DFT results

| crystal | space group | system | method | remark | result | lab value |
|---|---|---|---|---|---|---|
| LaSc2AlN4 | Pmmm | - | RPA@r2SCAN | - | formation energy per atom -1.45 eV atom⁻¹ | - |
| tetragonal Ta5V | P4/mmm | [110] axis strained by +3%, remaining dimensions unchanged | HSE06 | without LO-TO splitting | maximum zone-center phonon frequency (no LO-TO splitting) 209 cm^-1 | - |
| rhombohedral In3GaAl3As7 | R3m | - | r2SCAN | - | calculated minimum vertical band gap 0.628 eV | - |
| tetragonal Sc2MnAuC | P4/mmm | at 4 GPa | r2SCAN | not the ground state | cell volume per atom 15.6 Å3/atom | - |
| herzenbergite (SnS) | - | -1.2% equibiaxial strain in (010) | HSE06 | - | calculated electronic band gap 1.35 eV | unstrained SnS (orthorhombic, Pnma): band gap = 1.09 eV (300 K) |
| trigonal Ca3Cd2 | P-3m1 | - | r2SCAN+SOC | - | cell volume per atom 32.6 Å3/atom | - |
| tetragonal Ti3Pt4 | I4/mmm | -1.6% uniaxial strain parallel to [100] | HSE06 | - | cell volume per atom 15.8 Å3/atom | - |
| tetragonal Zr2AuCu | I4/mmm | - | PET-OMat-S (machine-learned potential) | doubtful: it relaxed to a cell whose proportions differ from the given one's by over 8% | single-crystal elastic constant C11 151.0 GPa; single-crystal elastic constant C12 79.67 GPa; single-crystal elastic constant C13 112.0 GPa; single-crystal elastic constant C33 176.6 GPa; single-crystal elastic constant C44 51.54 GPa | - |
| trigonal ordered Mg0.5Zn0.5S0.25Se0.75 | P3m1 | -2% uniaxial strain parallel to [11-20] | r2SCAN | - | a 4.055 angstrom; c-axis length 13.36 angstrom; D_calc 3.969 g/cm³; mean nearest-neighbour distance 2.451 angstrom; shortest S nearest-neighbour distance 2.415 angstrom; maximum first-shell S–neighbour separation r_max 2.455 angstrom | - |
| cubic MnCo2Sn | Fm-3m | -1.5% uniaxial strain parallel to [110] | SevenNet-l3i5 (machine-learned potential) | - | lowest q = 0 optical phonon frequency ν_opt (minus sign if imaginary) 118.5 cm^-1 | - |
| Zr4NiSn | I422 | - | r2SCAN | - | c-axis resistivity scaling figure of merit (ρ_0λ) 12.26 10⁻¹⁶ Ω m² | - |
| tetragonal CsPbBr3 | I4/mcm | +1.6% equibiaxial strain in (110) | LDA | - | calculated electronic band gap 1.67 eV | - |
| trigonal La2O2Te | P-3m1 | - | SevenNet-l3i5 (machine-learned potential) | - | compression modulus 68 GPa | - |
| orthorhombic AlGaSbBi | I2_12_12_1 | - | MACE-MPA-0 (machine-learned potential) | - | formation energy per atom -0.06 eV atom⁻¹ | - |
| tetragonal MnAuNi | I4mm | - | BLYP | not the ground state | formation energy per atom -0.06 eV atom⁻¹ | - |
| tetragonal Sr2Ca2SbBiO | I4mm | -1% uniaxial strain parallel to [001] | r2SCAN | - | total energy per atom referenced to zero strain 0.675 meV atom⁻¹; uniaxial normal stress (compression negative) -0.778 GPa | - |
| trigonal In2NP | P3m1 | -1.5% equibiaxial strain in (0001) | LDA | - | total energy per atom referenced to zero strain 4.582 meV atom⁻¹; average in-plane normal stress (+ tensile, − compressive) -2.569 GPa | - |
| monoclinic LiAgO2 | C2/c | - | AM05 | - | hole effective mass (harmonic mean over directions) 1.968 m_e | - |
| cubic AgS2 | Pa-3 | - | LDA | - | cell volume per atom 18.3 Å3/atom | - |
| tetragonal ScTiZn | P4/nmm | - | PBEsol | - | in-plane ρλ product 12.06 10⁻¹⁶ Ω m²; c-axis resistivity scaling figure of merit (ρ_0λ) 35.38 10⁻¹⁶ Ω m²; polycrystalline Poisson's ratio ν (Hill average) 0.281; polycrystalline P-wave velocity 5.568 km s⁻¹; v_t (polycrystal) 3.071 km s⁻¹; Debye temperature derived from elastic moduli 390.8 K | - |
| Sc2HfTe4 | Cmmm | - | r2SCAN | - | formation energy per atom -1.22 eV atom⁻¹ | - |
| rhombohedral ZnAlAsS | R3m | - | PBEsol | - | compression modulus 73 GPa | - |
| ScIrCo4 | F-43m | - | SevenNet-l3i5 (machine-learned potential) | - | cell volume per atom 13.0 Å3/atom | - |
| monoclinic Rb2CaThTe4 | P2/m | - | PBEsol | - | static k value 11.7 | - |